B at the Σ5 (210)/[001] symmetric tilt GB in body-centred cubic Mo, area per solute atom of 0.89 nm² by r²SCAN (remark: not checked against measurements) => interstitial free-surface segregation energy relative to bulk Mo, solute left where the cleavage places it (negative when bound) -2.95 eV
C at the coincidence interface of Mo(110) with O-terminated α-quartz SiO2(0001), one solute atom per 1.19 nm², matched at 17:6 surface cells, rotated by 4.7°, SiO2 strained by -0.9% and -4.3% by r²SCAN (remark: not checked against measurements; an idealized interface, with no sites tried inside the SiO2; the partner has distorted; the conductor would break within itself first; the fracture surfaces are metastable; the bare oxygen-rich face may have a lower form) => E_seg,FS (interstitial site in bulk Mo, solute on the Mo fracture surface, negative if favourable) -1.83 eV
interfacial B in the Mo(110)/Si3N4(0001) coincidence interface (beta polymorph of Si3N4), one impurity atom per 1.05 nm², near-coincidence match of 15:2 surface cells, in-plane rotation 19.5°, misfit accommodated by straining Si3N4 3.6% and 1.5% by r²SCAN (remark: not checked against measurements; an idealized interface, with no sites tried inside the Si3N4; the fracture surfaces are metastable) => E_seg,FS (interstitial site in bulk Mo, solute on the Mo fracture surface, negative if favourable) -1.72 eV
O at the Mo(110)/α-Al2O3(0001) coincidence interface with Al-terminated α-Al2O3, one impurity atom per 0.77 nm², near-coincidence match of 11:4 surface cells, in-plane rotation 7.1°, misfit accommodated by straining Al2O3 2.4% and -3.9% by r²SCAN (remark: not checked against measurements; an idealized interface, with no sites tried inside the Al2O3; the cell's two interfaces act on each other across the thin layer) => EFS^seg, bulk Mo interstitial site to Al2O3 fracture surface (negative if bound) 1.00 eV
H at the coincidence interface of Mo(110) with bcc Ta(110), one solute atom per 0.63 nm², matched at 9:8 surface cells, rotated by 19.5°, Ta strained by 1.1% and 1.1% by r²SCAN (remark: not checked against measurements; an idealized interface, with no sites tried inside the Ta; an atom of the conductor has entered the other material) => E_seg,FS (interstitial site in bulk Mo, solute on the Mo fracture surface, negative if favourable) -1.36 eV
O at the coincidence interface of Mo(110) with Si-terminated 3C-SiC(111), one solute atom per 0.84 nm², matched at 6:5 surface cells, rotated by 19.5°, SiC strained by 2.3% and 0.2% by r²SCAN (remark: not checked against measurements; an idealized interface, with no sites tried inside the SiC) => E_seg,FS (interstitial site in bulk Mo, solute on the Mo fracture surface, negative if favourable) -4.29 eV
H at the coincidence interface of Mo(110) with N-terminated wurtzite AlN(000-1), one solute atom per 0.84 nm², matched at 6:5 surface cells, rotated by 19.5°, AlN strained by 1.4% and -0.6% by r²SCAN (remark: not checked against measurements; an idealized interface, with no sites tried inside the AlN; includes a transfer of charge that parted faces wouldn't have) => EFS^seg, bulk Mo interstitial site to AlN fracture surface (negative if bound) -3.08 eV
H at the Mo(110)/TiN(001) coincidence interface, one impurity atom per 0.84 nm², near-coincidence match of 12:10 surface cells, in-plane rotation 26.2°, misfit accommodated by straining TiN -1.9% and -4.1% by r²SCAN (remark: not checked against measurements; an idealized interface, with no sites tried inside the TiN; the fracture surfaces are metastable) => EFS^seg, bulk Mo interstitial site to TiN fracture surface (negative if bound) -0.45 eV
B segregant at the Ta-terminated Mo(110)/WC-type TaN(0001) coincidence interface, one impurity atom per 1.05 nm², near-coincidence match of 15:14 surface cells, in-plane rotation 0.4°, misfit accommodated by straining TaN 1.4% and -0.7% by r²SCAN (remark: not checked against measurements; an idealized interface, with no sites tried inside the TaN; the host has moments that may be an artifact) => E_seg,FS (interstitial site in bulk Mo, solute on the Mo fracture surface, negative if favourable) -1.75 eV
B-segregated Mo(110)/Ru(0001) coincidence interface, one solute atom per 1.05 nm², with Ru strained 3% and 0.9% to fit a 15:16 surface-cell match at 24.7° rotation by r²SCAN (remark: not checked against measurements; an idealized interface, with no sites tried inside the Ru) => E_seg,FS (interstitial site in bulk Mo, solute on the Mo fracture surface, negative if favourable) -1.73 eV